pristine NiSi(010) in the Pnma setting, where b is the smallest lattice parameter, full inhibitor layer of butanethiol (bound by BuSH → C4H9S* + H*), inhibitor coverage 4.4 nm⁻² (molecules), 1.13 nm² cell / r²SCAN+rVV10 (remark: the slab has a lower form) / mean length of the S-Ni bonds to the surface: 2.27 Å / mean length of the S-Si bonds to the surface: 2.32 Å / mean Bader charge of a molecule's largest adsorbed fragment: -0.44 e / change in the cell's dipole moment from the uninhibited surface (positive if its positive end points outward): 1.00 e Å
γ-InSe (R3m), oxygen-on-selenium substitution (OSe), Wyckoff 3a site, 3-fold coordinated by In, mean neighbour distance 2.65 Å / r²SCAN+rVV10 / Bader charge of the O atom (defect charge 0): -1.25 e
gaseous Rh(OMe)3⁺, doublet, cation of: trimethoxorhodium / ωB97X-D3(BJ) / Rh-O distance (center to ligand): 1.787 Å / O-Rh-O angle: 120 degrees
gas-phase abstraction Al(CH3CH(CH3)O)(CH3)2 + OH → Al(CH3CH(CH3)O)(CH2)(CH3) + H2O / transition-state theory with Eckart tunneling on ωB97M-V//ωB97X-D3(BJ) (remark: in ωB97M-V at 300 °C it's limited by collisions, so only an upper bound; overstated, as the saddle lies below the reactants; the pair may be trapped as a complex) / log10 of the rate constant in cm³ molecule⁻¹ s⁻¹ (100 °C, high-pressure limit): -9.2 / log10 of the rate constant in cm³ molecule⁻¹ s⁻¹ (200 °C, high-pressure limit): -9.2 / log10 of the rate constant in cm³ molecule⁻¹ s⁻¹ (300 °C, high-pressure limit): -9.1 / log10 of the rate constant in cm³ molecule⁻¹ s⁻¹ (400 °C, high-pressure limit): -9.1